crystal, symmetry, case, functional, V/N [Å3/atom]
Ge2SiC, P-4m2, at p = 3 GPa, r²SCAN, 16.0